Computed values

Task: estimate the SevenNet-0 (machine-learned potential) result for the (001) surface of ScIrO4 (space group P21/c) (10.6 Å film).
Answer: γ_surf 0.83 J m-2

Task: estimate the PET-OMat-S (machine-learned potential) result for the (110) surface plane of Cu₄Rh₃ (space group I4/mmm) (9.4 Å thin film).
Answer: γ_surf 1.95 J m-2

Q: What does hybrid DFT (HSE06) give for a Sb-on-Te substitution (next to 4 Hg) in ZnHg₃SeTe₃ (space group R3m) (substituted fraction x = 1/12)?
A: The calculated HOMO-LUMO gap is 0.000 eV.

Q: What does MACE-MPA-0 (machine-learned potential) give for a neutral missing Al atom (site 4 of 5) in Al₇CuNiPt₃ (space group Amm2) (24-atom cell, chemical potentials of the pure elements)?
A: The formation energy E_f is 2.05 eV.

Q: What does DFT (PBEsol) give for a neutral missing As atom (next to 1 B) in Al₃B₂As₅ (space group Cm) (supercell of 30 atoms)?
A: The M_tot per cell is 0.998 μB and the highest spin moment of any atom is 0.131 μB.

Q: What does DFT (PBEsol) give for a neutral O vacancy (2-fold site) in VW4O12 (space group I4/mmm) (34-atom cell, from the pure elements)?
A: The formation energy E_f is 4.20 eV.

Q: What does vdW-DF2 give for a Pt-on-Ge substitution in Y₅Ge₃ (space group P6₃/mcm) (substituted fraction x = 1/12)?
A: The density of states N(E) averaged over approximately E_F ± 0.4 eV is 0.703 states/eV per atom.

Q: What does r²SCAN+D3(BJ) give for an Al-on-Ta substitution (site 1 of 2) in 6R-tantalum diselenide (substituted fraction x = 1/8) (remark: doubtful: the cells may differ in a second way, such as a distortion that only some of them made, so their differences needn't come from the stated change)?
A: The density of states N(E) averaged over approximately E_F ± 0.4 eV is 0.423 states/eV per atom.

Q: What does r²SCAN+SOC give for the (110) surface plane of GaAu₂Y₃ (space group P4/mmm) (7.5 Å thin film)?
A: The work function is 3.49 eV.

Q: What does r²SCAN+D3(BJ) give for a sheet of Hf3Pt2Se10 (space group C2/m) (1 layer)?
A: The orientationally averaged effective hole mass (harmonic average) is 0.432 m₀.

Q: What does vdW-DF-cx give for the (100) surface plane of Ac₂SrS₂H₄ (space group I4/mmm) (6.2 Å thin film)?
A: The calculated direct gap E_g,dir is 0.679 eV.

Task: estimate the hybrid DFT (HSE06) result for the (112̄0) surface plane of HgCdSSe (space group P3m1) (6.3 Å thin film).
Answer: CBM depth below vacuum 3.93 eV